CsHg(NO3)Br2 (P63/mmc)
functional: r2SCAN+rVV10
energy separation to the next conduction band at the CBM: 0.24 eV
minimum energy spacing between the highest and second-highest valence bands near the band edge: 0.00 eV
minimum eigenvalue of the hole effective-mass tensor: 49.86 m_0
magnitude of the exchange splitting of the valence band edge: 0.00 eV
splitting between the top two valence bands at the VBM: 0.00 eV

GaSiO<sub>3</sub> (C2/c, no. 15)
functional: r2SCAN+rVV10
energy separation to the next conduction band at the CBM: 0.99 eV
minimum energy spacing between the highest and second-highest valence bands near the band edge: 0.09 eV
minimum eigenvalue of the hole effective-mass tensor: 2.27 m_0
maximum eigenvalue of the hole effective-mass tensor: 10.25 m_0
magnitude of the exchange splitting of the valence band edge: 0.00 eV
splitting between the top two valence bands at the VBM: 1.26 eV

2H delafossite silver aluminium oxide
functional: r2SCAN+rVV10
energy separation to the next conduction band at the CBM: 1.70 eV
minimum energy spacing between the highest and second-highest valence bands near the band edge: 0.00 eV
minimum eigenvalue of the hole effective-mass tensor: 2.54 m_0
maximum eigenvalue of the hole effective-mass tensor: 2.60 m_0
magnitude of the exchange splitting of the valence band edge: 0.00 eV
splitting between the top two valence bands at the VBM: 0.31 eV

β-Al2TiO5 (Cmcm)
functional: r2SCAN+rVV10
energy separation to the next conduction band at the CBM: 0.21 eV
minimum energy spacing between the highest and second-highest valence bands near the band edge: 0.27 eV
minimum eigenvalue of the hole effective-mass tensor: 0.71 m_0
maximum eigenvalue of the hole effective-mass tensor: 2.97 m_0
magnitude of the exchange splitting of the valence band edge: 0.00 eV
splitting between the top two valence bands at the VBM: 0.34 eV